1. V_O near the interface of m-ZrO2 (001) over amorphous SiO2, 1.9 Å deep in the a-SiO2 layer measured from interface 2, bonded to 2 Si: hybrid DFT (HSE06) (remark: one site in one model; a metastable level; this method missed its lab check) vertical level above valence band of monoclinic ZrO2 (charge +1 to 0) 3.20 eV, relaxation energy after the vertical transition (charge +1 to 0) 2.04 eV, mass-weighted displacement ΔQ between the charge states (+1/0) 2.6 amu^½ Å